crystal & space group & system & theory & remark & thermopower at 600 K from DMFT [μV/K] \\
\hline
HoCoSb & F$\bar{4}$3m & double counting: fixed, bands: r2scan, kelvin: 600 & r2SCAN+DMFT at 600 K with a fixed double counting, paramagnetic, with an assumed rate for phonons & with mostly assumed scattering & 10 \\